First-principles data

* K2ZnCl2Br2 (space group I4/mmm): LDA+U harmonic mean of the directional hole effective masses 1.434 mₑ